Simulation summary

[a learned potential] amorphous As28Sb8Se35.2Te28.8: mass density = 4.956 g/cm^3, atomic density (N) = 31.330 atoms/nm³
[r2SCAN+rVV10] a-Se65Sb35 (remark: a learned potential made the glass): mass density = 5.13 g/cm^3